DFT results

With r2SCAN, we obtain for VWMoSi6 in Fmm2 (+6.75% shear strain between [100] and [010]) a density of states within about 0.2 eV of the Fermi level of 0.326 states/eV per atom.